Computed values

| compound | space group | functional | result |
|---|---|---|---|
| BaPt2BiSb | #11 | r2SCAN+rVV10 | orbital-resolved DOS at EF for Ba 5d (eV⁻¹ per Ba atom) 0.47; orbital-resolved DOS at EF for Pt 5d (eV⁻¹ per Pt atom) 0.38; orbital-resolved DOS at EF for Bi 6s (eV⁻¹ per Bi atom) 0.042; orbital-resolved DOS at EF for Bi 6p (eV⁻¹ per Bi atom) 0.64; orbital-resolved DOS at EF for Sb 5s (eV⁻¹ per Sb atom) 0.084; orbital-resolved DOS at EF for Sb 5p (eV⁻¹ per Sb atom) 0.41 |
| HfZn22 | #227 | DFT-r2SCAN | orbital-resolved DOS at EF for Hf 5d (eV⁻¹ per Hf atom) 0.61; orbital-resolved DOS at EF for Zn 3d (eV⁻¹ per Zn atom) 0.004 |
| MnFe | #59 | DFT-r2SCAN | orbital-resolved DOS at EF for Mn 3d (eV⁻¹ per Mn atom) 0.28; orbital-resolved DOS at EF for Fe 3d (eV⁻¹ per Fe atom) 0.35 |
| LiMgPtAl | #216 | DFT-r2SCAN | orbital-resolved DOS at EF for Pt 5d (eV⁻¹ per Pt atom) 0.21; orbital-resolved DOS at EF for Al 3p (eV⁻¹ per Al atom) 0.64 |
| Nb4VSn2 | R-3m | DFT-r2SCAN | orbital-resolved DOS at EF for Nb 4d (eV⁻¹ per Nb atom) 0.66; orbital-resolved DOS at EF for V 3d (eV⁻¹ per V atom) 0.81; orbital-resolved DOS at EF for Sn 5s (eV⁻¹ per Sn atom) 0.011; orbital-resolved DOS at EF for Sn 5p (eV⁻¹ per Sn atom) 0.073 |
| Fe2Rh | P4/mmm | DFT-r2SCAN | orbital-resolved DOS at EF for Fe 3d (eV⁻¹ per Fe atom) 0.33; orbital-resolved DOS at EF for Rh 4d (eV⁻¹ per Rh atom) 0.12 |
| Ag12GaAl3 | P4/mmm | DFT-r2SCAN | orbital-resolved DOS at EF for Ag 4d (eV⁻¹ per Ag atom) 0.053; orbital-resolved DOS at EF for Ga 4s (eV⁻¹ per Ga atom) 0.099; orbital-resolved DOS at EF for Ga 4p (eV⁻¹ per Ga atom) 0.58; orbital-resolved DOS at EF for Al 3p (eV⁻¹ per Al atom) 0.54 |
| Sc4PtCu2Al | #166 | DFT-r2SCAN | orbital-resolved DOS at EF for Sc 3d (eV⁻¹ per Sc atom) 0.88; orbital-resolved DOS at EF for Pt 5d (eV⁻¹ per Pt atom) 0.13; orbital-resolved DOS at EF for Cu 3d (eV⁻¹ per Cu atom) 0.13; orbital-resolved DOS at EF for Al 3p (eV⁻¹ per Al atom) 0.38 |